[SevenNet-l3i5 (machine-learned potential)] Al4CoCu2Ir (space group Cmm2, orthorhombic), neutral v_{Co}, pure-element reservoirs, 32-atom supercell: E_f = 1.24 eV
[LAK] HfN3Ti2 (space group P-3m1, trigonal), neutral v_{N} (next to 3 Hf and 3 Ti), pure-element reservoirs, 24-atom supercell (remark: doubtful: it includes the strain energy of another functional's geometry): E_f = 3.38 eV
[PBE] TiSiC2 (space group P63mc), neutral C vacancy (next to 3 Si and 1 Ti), 32-atom cell, from the pure elements (remark: doubtful: it includes the strain energy of another functional's geometry): E_f = 1.99 eV
[WC] S4TaW (space group P-6m2, hexagonal), neutral F_{i}, pure-element reservoirs, 24-atom supercell (remark: doubtful: it includes the strain energy of another functional's geometry): E_f = -0.66 eV